Computed values

r²SCAN+rVV10 shifted to the HSE06 gap run on K2CuTaS4 (Fddd) finished: onset of direct absorption at 1 per μm = 3.57 eV, calculated onset above band gap = 0.18 eV, onset of direct absorption at 10 per μm = 3.81 eV, direct absorption at 589 nm = 0.00 per μm, efficiency of an ideal solar cell 0.5 μm thick by direct absorption = 1.0 %
r2SCAN run on Ba3AgSb2O9 (P-3m1) finished: volume = 14.4 Å³/atom
r²SCAN+rVV10 run on C15H9BrMnN3O3 (P-1) finished: electrons per atom (filled shells, N 2p) = 3.6, band centre from the valence band top (filled shells, N 2p) = -5.80 eV, electrons per atom (filled shells, H 1s) = 0.7, band centre from the valence band top (filled shells, H 1s) = -6.47 eV, electrons per atom (filled shells, Br 4p) = 5.5, band centre from the valence band top (filled shells, Br 4p) = -1.51 eV
r²SCAN+rVV10 run on KLi2(OH)3 (P21/m) finished: bulk modulus = 39 GPa
r²SCAN+rVV10 run on C8H14N4O4S2Zn (C2/c) finished: volume = 10.7 Å³/atom
r2SCAN run on Fe5Rh (P4/mmm) finished: interband ε2 (0.5 eV) = 54, interband ε2 (0.75 eV) = 42, interband ε2 (1 eV) = 27, interband ε2 (1.25 eV) = 23, interband ε2 (1.5 eV) = 22, interband ε2 (2 eV) = 22
r²SCAN+rVV10 run on CsNpSnSe3 (P21/m) finished: magnetisation = 0.22 T
HSE06 run on TlLa2NiO6 (P21/c) finished: calculated band gap = 1.55 eV